Calculated properties

Within DFT (PBEsol), the band of the bend of OH bonded to Hf and In (the higher in wavenumber of 2 such; one mode per cell) at the reacting site before the step O-H* + O-HfCl3* → (O)2HfCl2* + HCl (earlier: HfCl4 binds at O-H and loses Cl as HCl) on amorphous InGaZnO4 with 6.9 OH per nm² (1.2 nm² cell) (remark: not checked against measurements; one small patch, and a learned potential made the glass; rough, from few k-points) is found to have an in-plane infrared intensity Ix + Iy per cell of 92 km/mol. Within r²SCAN ΔSCF on r²SCAN+rVV10 geometries, an O atom (in CHO2; bonded to C, and to 2 La of the surface; accepting an H bond from O) of the adsorbed product of the step OH* + HCOOH → O2CH* + H2O on hydroxylated h-La2O3(0001) with 10.0 OH nm⁻² (surface concentration Γ = 0.83 nm⁻²) (remark: not checked against measurements; one of several forms of this termination; the surface is metastable, as it has a lower form; the product may have lower forms) is found to have an O 1s binding-energy shift excluding final-state relaxation, relative to O bound to C in gaseous HCOOH of -0.92 eV. C substituting for As at the Al core of a 30° Shockley partial in AlAs [F-43m] (Burgers vector 1/6⟨112⟩, line along ⟨110⟩, glide plane (111), core structure: glide set, with its core atoms paired along the line, one defect per 16.1 Å of line) was studied in dielectric-dependent r²SCAN hybrid on r²SCAN geometries (remark: the same calculation in r2SCAN missed its lab check in Si; includes the potential of a charged line, which depends on the cell), where its binding energy to the dislocation (positive = attractive) for a mid-gap Fermi level, charge state +1 at the core and -1 in the bulk equals 0.67 eV. Within DD-r²SCAN, Mn on Ti's site in rutile TiO2 [P42/mnm] (net spin 3 μB at charge 0 and 4 μB at charge -1) (remark: depends on the cell's size; the host also self-traps holes; such barriers missed their lab check, and real ones can be far lower) is found to have a classical hole trapping barrier from configuration-coordinate potential energy curves, defect charge -1 before capture of 0.12 eV and a Marcus-theory energy barrier to hole capture, initial charge -1 of 0.11 eV. Within r²SCAN+rVV10, Mn-doped rocksalt ZnO with 8.33% of the cation sites substituted (unstressed, disorder represented by a single Zn44Mn4O48 quasirandom cell) (remark: not checked against measurements) is found to have an a-axis lattice parameter of 4.268 Å. The Zn_Si-Na_i associate in Si-I (charge 0, spin 1/2, about Cs symmetry, nucleus: Si with 4 Si at 2.35 to 2.36 Å, 6.05 Å from the atom with the most spin, mean of 2 alike) was studied in DD-PBE0 on HSE06 geometries (remark: probably depends on the cell's size), where its atomic spin population (Voronoi partitioning) equals 0.024 electrons. the reaction AlH(N(CH3)2)2* → Al(N(CH3)2)2* + H* on Al/Ru-terminated RuAl(110) was studied in optB88-vdW//rev-vdW-DF2 (remark: this method puts whole depositions too far uphill), where its reaction energy relative to isolated adsorbed species, without coadsorbate interactions equals 0.25 eV. Within HSE06 hybrid DFT, near-interface H interstitial in the nitrided SiO2/4H-SiC(11-20) stack (on the a-SiO2 side, 2.1 Å from interface 1, bonds: 1 N at charge +1, 1 Si at charge -1) (remark: one site in one model; its rebonding leaves an atom further out short of a bond; its depth differs with its charge; this method missed its lab check) is found to have a U_eff = E(q+1) + E(q−1) − 2E(q) at q = 0 of -1.99 eV. N,N-dimethylsilylamine adsorbed on clean Au(111) (coverage 0.86 × 10¹⁴ cm⁻², molecular state) was studied in r²SCAN+rVV10 (remark: the real surface's reconstruction is left out), where its closest bonding distance of adsorbate N to surface Au equals 2.53 Å, its largest-magnitude change in Si-N bond length on adsorption (signed) equals 0.047 Å and its largest-magnitude change in C-N bond length on adsorption (signed) equals 0.020 Å. Interstitial K in InAl7N8 [Cm] (an ordered alloy) was studied in r2SCAN meta-GGA (remark: this charge state isn't settled), where its K–N nearest-neighbour bond length for charge 0 equals 2.19 Å. Within DD-PBE0 on r²SCAN geometries, an extra Ni atom in hydrogenated amorphous silicon, with 10% H (charge 0, mean over cells) (remark: not checked against measurements; a learned potential made the glass; a saddle is unconfirmed) is found to have a barrier for 10 Å migration out of its deepest site of 1.12 eV. The reaction O-Mn(C5H5)* + NH3 → O-Mn(NH2)* + CpH (co-reactant's ligand exchange; following O-H* + MnCp2 → O-Mn(C5H5)* + CpH; the grafted Mn is bonded to one O and one OH of the surface) on α-cristobalite SiO2(101) with 4.9 Q3 silanols (single Si-OH) per nm² (1.63 nm² supercell) was studied in HSE06-D3(BJ)//r²SCAN+rVV10 (remark: not checked against measurements; the reference surface isn't in its lowest form), where its adsorption energy of the reactant before it reacts (negative values mean binding) equals -0.98 eV, its energy change on going from the separated reactants to the separated products equals 0.51 eV, its reaction energy from separated reactants to adsorbed products, before desorption equals -0.12 eV and its energy cost of desorbing the gaseous product from the surface equals 0.63 eV. Within HSE06 hybrid DFT, N_O near the a-SiO2/a-InGaZnO4 interface (site in the amorphous InGaZnO4 film, 2.5 Å off interface 1, bonds to 1 gallium, 1 indium and 1 zinc) (remark: one site in one model; a metastable level; the glass itself may hold the carrier; includes a wider rearrangement of the stack; not converged with the cell's size; this method missed its lab check; includes rebonding) is found to have an energy of the vertical +1 → +2 charge transition level measured from the valence band edge of amorphous InGaZnO4 of 0.61 eV, a reorganization energy in the final charge state, q = +1 → +2 of 1.83 eV and a configuration-coordinate difference ΔQ between the +2 and +1 charge states of 5.7 amu^½ Å. An Au_Zr center in monoclinic ZrO2 [P2_1/c] (charge -3, atom: O with 2 Zr at 2.00 to 2.22 Å, 1 Au at 2.01 Å and 1 O at 2.45 Å, 2.0 Å from the defect) was studied in PBEsol ΔSCF on r²SCAN geometries (remark: such values missed their lab check), where its O 1s XPS chemical shift vs. the equivalent site in the defect-free crystal equals -0.39 eV and its O 1s XPS chemical shift vs. the mean of all oxygen sites in the defect-free crystal equals -0.62 eV. Within r2SCAN meta-GGA, Zn replacing Cu at the Σ5 [001](210) symmetrical tilt boundary of fcc Cu (30-site bicrystal (narrowest width 3.6 Å, GBs 12 Å apart) with one Zn per 0.14 nm² of GB, stretched normal to the GB plane at 0 K with the lateral cell vectors frozen, strain defined with respect to the clean GB cell's length) is found to have a distance between the Cu-Zn neighbours that the load stretches most (at 0% strain) of 2.70 Å and a largest void radius r_void to the nearest atomic center at ε = 0% of 2.0 Å. Sn on Y's site in cubic Y2O3 [Ia-3] (charge 0, spin 1/2, on the Y site with 6 O at a mean 2.28 Å, about S6 symmetry, nucleus: Y with 6 O at 2.25 to 2.33 Å, 4.0 Å from the atom with the most spin, mean of 6 alike) was studied in DD-PBE0 on HSE06 geometries (remark: this charge is never the stable one; the isotropic part lacks core polarization), where its isotropic part of the ⁸⁹Y hyperfine tensor equals -3.36 MHz and its anisotropic ⁸⁹Y hyperfine parameter b (A∥ = a + 2b) equals -0.28 MHz. The N_O-N_O associate in rutile GeO2 (charge +2, C1 symmetry, local vibrational mode: the only one found about its light atoms, mainly a stretch of N-N) was studied in r2SCAN meta-GGA (remark: its lab check passed, but had no case like this), where its harmonic isotopic shift on replacing both ¹⁴N atoms of the defect with ¹⁵N equals -54.4 cm^-1. Within r²SCAN on r²SCAN+rVV10 geometries, the N_O defect at a head-to-tail 90° (101) domain wall in tetragonal PbTiO3 (charge state -1, defect at fractional coordinates (0, 0.5, 0.5) of the nonpolar parent cell, one defect per 89 Å² of domain wall) (remark: not checked against measurements; the periodic cell distorts the wall's potential step; uncorrected for its images' field, which can attract the wall) is found to have a binding energy between defect and domain wall, Eb > 0 for attraction of 0.120 eV and a magnitude of the defect energy difference between the two domains of 0.050 eV. The reaction NH3(g) → NH2* + H* (dissociative adsorption; NH2 goes to the In atom and H to the P atom) at the two atoms of one dimer (bare In and bare P) on clean mixed-dimer InP(001)-2×4 (cell area 2.77 nm²) was studied in HSE06-D3(BJ)//r²SCAN+rVV10 (remark: not checked against measurements), where its ΔE_ads of the pre-reaction complex (negative when bound) equals -0.84 eV and its ΔE from reactants at infinite separation to product equals -0.08 eV. Within rev-vdW-DF2, the Si-terminated TaSi2(10-12) slab with Sc substituted at one Si site 0.4 Å below the surface is found to have a perpendicular height of scandium measured from the outermost atoms of the clean surface of 0.14 Å, a Sc displacement from the ideal lattice site of 0.52 Å, a nearest-neighbor Sc–Si distance of 2.77 Å, a nearest-neighbor Sc–Ta distance of 2.90 Å, a Bader net atomic charge Q(Sc) of 1.17 e and a max. host atom displacement of 0.14 Å. The A-type step on the (111) surface of Ni [Fm-3m] (stepped (112) face without reconstruction, monolayer steps, 5.7 Å terrace width, 10-coordinate Ni atom counting bonds up to 2.94 Å) was studied in DFT (PBEsol), where its z − z_bulk (z along the outward normal of the vicinal surface) equals 0.05 Å, its mean bond-length relaxation (d − d_bulk)/d_bulk equals 0.0 %, its centre of the occupied d band (εd − EF) equals -1.88 eV and its local magnetic moment equals 0.67 μB. Within HSE06 hybrid DFT, the Ag_Zn-Li_Zn associate in wurtzite ZnO [P6_3mc] (ground-state configuration in each charge state) (remark: not checked against measurements) is found to have a thermodynamic transition level ε(0/-1) relative to the valence band maximum at a hydrostatic volumetric strain of -1.5% of 0.677 eV, a thermodynamic transition level ε(0/-1) relative to the valence band maximum at a hydrostatic volumetric strain of +1.5% of 0.712 eV, a CTL (0/-1) referenced to the valence band edge, -2% in-plane biaxial strain on (001) of 0.542 eV, a Fermi level above EV at which the stable charge state changes between 0 and -1, for the lowest-energy defect orientation at -1% strain under uniaxial stress along [100] of 0.677 eV and a Fermi level above EV at which the stable charge state changes between 0 and -1, for the lowest-energy defect orientation at +1% strain under uniaxial stress along [100] of 0.723 eV. The Hf_Al-V_N associate in wurtzite AlN [P6_3mc] (charge -1, spin 1/2, about C1 symmetry, nucleus: Al with 4 N at 1.87 to 1.90 Å, 3.32 Å from the atom with the most spin) was studied in PBEsol on HSE06 geometries, where its e²qQ/h of ²⁷Al equals 1.77 MHz and its atomic spin population (Voronoi partitioning) equals 0.002 electrons. An In atom (bonded to 5 O; 3.35 Å from the defect) at an O vacancy (charge +2; the missing O was bonded to 3 In; nearest metals In at 2.1 Å, In at 2.2 Å, In at 2.4 Å, In at 2.8 Å and In at 3.3 Å) in amorphous form of In2O3 was studied in LAK on r²SCAN geometries (remark: such values missed their lab check, which had only other elements; a learned potential made the glass), where its ¹¹⁵In quadrupolar coupling constant C_Q equals 149 MHz. Within HSE06 on r²SCAN geometries, an extra Pt atom in hydrogenated amorphous silicon carbonitride (SiCN:H) with 39% H (charge 0, mean over cells) (remark: not checked against measurements; the glass is a bond-switching model; a lower path may be missing) is found to have a barrier for 10 Å migration out of its deepest site of 2.98 eV. Within PBEsol ΔSCF on r²SCAN+rVV10 geometries, a Sn atom (in C6H18N3Sn; bonded to 3 N, and to 3 O of the surface) of the adsorbed product of the step O-H* + Sn(NMe2)4 → O-Sn(NMe2)3* + HNMe2 on hydroxylated m-HfO2(-111) termination (per nm²: 2.3 terminal OH, 2.3 μ-OH, 2.3 H2O) (surface concentration Γ = 0.76 nm⁻²) (remark: its lab check passed, but had no case like this; its calibration, in a metal, may not carry over; the product may have lower forms) is found to have a Sn 3d5/2 BE (vs. E_vac of the adsorbate-free surface, one-point calibration to experiment) of 490.83 eV. a Ge dangling bond (backed by three Ge) with added SH near the interface of HfO2 on Ge(001) (0.6 Å into the Ge from interface 2, the lower (001) face of Ge against HfO2) was studied in HISS (remark: one site in one model; shallow levels aren't counted; a lower structure may be missing; the passivant also bonds to other atoms; includes a wider rearrangement of the stack; a nearby site is lower; a lower state of another sort isn't counted; its depth differs with its charge), where its thermodynamically stable charge state across the entire band gap of Ge equals 0.00 e. one Pd adatom at the triangular-microfaceted B step of the Ru(0001) surface was studied in r²SCAN+rVV10 (remark: this method missed its lab check on barriers; the program warned about an electronic state; the slab's magnetism may be an artefact), where its hopping activation energy on the upper side of the step, on the terrace equals 0.212 eV, its interlayer hopping barrier Ea, upper step edge → lower terrace equals 0.567 eV, its descent saddle-point energy for the exchange mechanism, relative to the upper-edge adsorption site equals 1.021 eV and its Ehrlich-Schwoebel (ES) barrier, exchange mechanism, as descent saddle minus terrace saddle equals 0.855 eV. Within DD-RSH-CAM, a Be_Cd center in zinc-blende CdS is found to have a Be–S nearest-neighbour bond length for charge +2 of 2.10 Å, an off-center displacement of Be (charge state +2) of 0.38 Å, a Be–S nearest-neighbour bond length for charge 0 of 2.20 Å and an off-center displacement of Be (charge state 0) of 0.02 Å. Substitutional Sc on the Nb site at the 1/2⟨111⟩ 71° mixed dislocation in Nb [Im-3m] (slip vector 1/2⟨111⟩ on (110), line sense along ⟨111⟩, one defect per 8.5 Å of dislocation length) was studied in RPBE on PBEsol geometries (remark: the same calculation in r2SCAN missed its lab check in other metals), where its Eb to the dislocation, positive if attractive equals 0.51 eV. Within r²SCAN+rVV10, monoclinic (P21/c) Hf0.5Zr0.5O2 with La on 12.5% of the cation sites and Mo on 6.25% of the cation sites (stress-free, one quasi-random Hf13Zr13La4Mo2O64 cell) (remark: the monoclinic phase is strongly distorted) is found to have a unit-cell angle β of 96.5 ° and a V/N_cation of 36.40 Å³. Mg adatom on free-standing 1H-MoTe2 monolayer with a Mo monovacancy (at the top of the penetration barrier) was studied in r²SCAN+rVV10, where its distance from the sheet's mid-plane equals 0.12 Å, its QTAIM charge of Mg equals 1.63 e, its closest Mg–Te distance equals 2.79 Å and its deformation energy of the sheet equals 0.67 eV.